Calculated properties

Q: What does HSE06 give for trigonal Co3Ag4Cu5 (No. 156)?
A: The density of states within about 0.4 eV of the Fermi level is 0.266 states/eV per atom, the spin polarisation near the Fermi level is -13.31 % and the largest spin moment on one atom is 2.299 μB.

Q: What does PET-MAD-S 1.6 (machine-learned potential) give for Fr8Pd4Bi3Sb (Imm2)?
A: The lowest optical phonon at the zone centre (negative if imaginary) is 23.62 cm⁻¹.